Task: estimate the DFT-r2SCAN result for Cd2 In3 Mg1 Sc6 (space group C2/m).
Answer: DOS near E<sub>F</sub> (about ±0.4 eV) 0.726 states/eV per atom, Voigt–Reuss–Hill shear modulus 34.59 GPa, isotropic Young's modulus in the Voigt–Reuss–Hill (VRH) scheme 89.23 GPa, Poisson's ratio from the Hill-averaged bulk and shear moduli 0.290, longitudinal sound speed in the polycrystalline material 4.659 km/s and transverse elastic wave velocity in the polycrystal 2.535 km/s